Simulation summary

Task: estimate the GGA-PBEsol result for rhombohedral ordered GaAs$_{0.8}$Sb$_{0.2}$ (R3m).
Answer: frequency of the lowest Γ-point optical mode (negative values denote imaginary frequencies) 37.19 cm^-1

Task: estimate the GGA-PBEsol result for hexagonal ScCsS$_{2}$ (P6$_{3}$/mmc).
Answer: m$_{e}$* 0.52 mₑ

Task: estimate the r²SCAN result for orthorhombic AgK$_{2}$Sb (Cmcm) (uniaxial strain ε = -0.75% along [100]) (remark: without LO-TO splitting).
Answer: ω$_{max}$(Γ) 191 cm^-1

Q: What does r2SCAN+D3(BJ) give for trigonal Sn$_{2}$ZrS$_{2}$Se$_{4}$ (P3m1) (uniaxial strain ε = +1.2% along [0001])?
A: The cell parameter a is 3.763 Å, the c-axis lattice parameter is 18.54 Å, the calculated density is 5.175 g/cm3, the avg. NN distance r$_{NN}$ is 2.647 Å, the shortest S nearest-neighbour distance is 2.570 Å and the maximum first-shell bond length around sulfur is 2.605 Å.

Q: What does r²SCAN give for tetragonal Pb$_{4}$SbBiO (I4mm)?
A: The heat of formation is -0.29 eV/atom.

Task: estimate the GGA-PBEsol result for orthorhombic Pd$_{5}$NiTa$_{4}$ (Cmmm).
Answer: frequency of the lowest Γ-point optical mode (negative values denote imaginary frequencies) 78.95 cm^-1

Q: What does r2SCAN+D4 give for rhombohedral Zn$_{4}$CdSeTe$_{4}$ (R3m) (biaxially strained by -2.4% in the (10$\bar{1}$0) plane)?
A: The energy relative to the unstrained structure is 9.601 meV atom⁻¹ and the average of the two in-plane principal stresses (tension taken as positive) is -2.296 GPa.

Task: estimate the GGA-PBEsol result for orthorhombic VWSiN (Pmm2).
Answer: bulk modulus B$_{0}$ 252 GPa

Q: What does r²SCAN give for tetragonal NbTiLu$_{2}$Ge$_{2}$ (P$\bar{4}$m2)?
A: The atomic volume is 20.0 Å^3/atom.

Task: estimate the rev-vdW-DF2 result for monoclinic GaIn$_{2}$NaI$_{4}$ (P2/m).
Answer: m$_{h}$* (harmonic average over directions) 0.268 mₑ

Task: estimate the HSE result for tetragonal Pt$_{6}$TiAl (P4/mmm).
Answer: frequency of the lowest Γ-point optical mode (negative values denote imaginary frequencies) 84.86 cm^-1

Q: What does DD-RSH-CAM give for orthorhombic AlGa$_{3}$P$_{2}$As$_{2}$ (Fmm2) ([010], [001] shear strain component = +5.4%)?
A: The calculated energy gap is 1.62 eV.

Q: What does GGA-PBEsol give for orthorhombic PdGeTe (Pmn2$_{1}$)?
A: The D(E) averaged from about 0.2 eV below to about 0.2 eV above E$_{F}$ is 0.367 states/eV per atom, the Voigt–Reuss–Hill shear modulus is 32.85 GPa, the polycrystalline Young's modulus (Hill) is 88.79 GPa, the polarization-averaged intraband plasma energy is 3.422 eV, the ρ × λ (directional average) is 22.61 10⁻¹⁶ Ω m² and the isotropic Poisson ratio (VRH) is 0.352.

Q: What does MACE-MPA-0 (machine-learned potential) give for monoclinic Sn$_{6}$S$_{2}$Se$_{3}$Te (P2/m)?
A: The heat of formation is -0.40 eV/atom.

Task: estimate the MS-PBEl result for tetragonal Sc$_{2}$PN (P4/mmm).
Answer: D(E) averaged from about 0.2 eV below to about 0.2 eV above E$_{F}$ 0.062 states/eV per atom

Task: estimate the GGA-PBEsol result for cubic FeSc$_{3}$O (Pm$\bar{3}$m) (biaxially strained by -1% in the (111) plane).
Answer: atomic volume 15.5 Å^3/atom